Simulation summary

Formula & Symmetry & System & Theory & Electronic DOS in a window of about ±0.2 eV centered on the Fermi energy [states/eV per atom] & Average vF [10⁵ m/s] \\
\hline
3R-CaSi2 & R-3m & started as R-3m (form 1) & r²SCAN & 0.186 & 4.034 \\